Calculated properties

formula, space group, case, theory, result
CoAg₂Cu, C2/m, -, SevenNet-0 (machine-learned potential), atomic volume 15 Å^3/atom
silicon disulfide, P2₁/c, "isolated sheet, 2 layers", r2SCAN+rVV10, electron affinity (EA) 3.1 eV
(11-20)-oriented Si₂CGe surface, R3m, 8.5 Å film, r2SCAN, vacuum work function 4.6 eV
cubic perovskite potassium nickel trifluoride, -, "Au replacing Ni, 1 in 6", PBEsol, net spin magnetic moment per cell 1.001 μ_B; maximum local spin moment 1.494 μ_B